Calculated properties

PBEsol gives TiVCu3Pb3 (P4mm) a ΔHf of 0.28 eV atom⁻¹.
PBE+D3(BJ) predicts that WSnS3Te (P3m1) has a ΔHf of -0.34 eV atom⁻¹.
rSCAN gives SrCaAu4As4 (C2/m) (remark: doubtful: it includes the strain energy of another functional's geometry) a ΔHf of -0.52 eV atom⁻¹.
r²SCAN gives Cd2SSe (R3m) (remark: doubtful: it includes the strain energy of another functional's geometry) a ΔHf of -0.77 eV atom⁻¹.
LDA gives CuGaTi2O6 (P4/mmm) (remark: doubtful: it includes the strain energy of another functional's geometry) a ΔHf of -1.96 eV atom⁻¹.
PBE+D3(BJ) predicts that ZnO (P42/mnm) has a ΔHf of -1.42 eV atom⁻¹. Experimentally, ZnO (zincite, P63mc) has a formation enthalpy of -348.28 kJ/mol, or -1.8048 eV/atom (298 K).
AM05 predicts that ThRh (Cmcm) has a ΔHf of -0.87 eV atom⁻¹. As measured, it has a formation enthalpy of -232.6 kJ/mol (orthorhombic, 298 K).
SCAN predicts that SnSSe (P-3m1) (remark: doubtful: it includes the strain energy of another functional's geometry) has a ΔHf of -0.39 eV atom⁻¹.
SCAN gives Ta3NbSe10 (Cm) (remark: doubtful: it includes the strain energy of another functional's geometry) a ΔHf of -0.39 eV atom⁻¹.
PBE gives behierite (BTaO4) a ΔHf of -2.69 eV atom⁻¹.
r²SCAN+D3(BJ) gives NbWS2Se2 (P3m1) a ΔHf of -0.93 eV atom⁻¹.
PBEsol gives K3Ta2NbO9 (P4/mmm) a ΔHf of -2.69 eV atom⁻¹.